SiH3(NMe2) adsorbed on Pt(111), with a quarter layer of O in fcc hollows (2×2), coverage 0.94 per nm², intact | rev-vdW-DF2 (remark: at best metastable, as a reacted form is lower in r2SCAN+rVV10) | shortest adsorbate–surface N–Pt distance: 2.30 Å